Within ωB97M-V/SMD//B3LYP-D4 with no outer waters, [Ir(C2H8N2)(H2O)4]³⁺ in aqueous solution (octahedral, singlet, ligand bound by 2 amine N; ligand, in any protonation state: ethylenediamine) is found to have a lowest Wiberg bond order from Ir to the ligand's amine N of 0.54, a highest Wiberg bond order from Ir to the ligand's amine N of 0.55, a lowest Wiberg bond order from Ir to water of 0.30 and a highest Wiberg bond order from Ir to water of 0.38.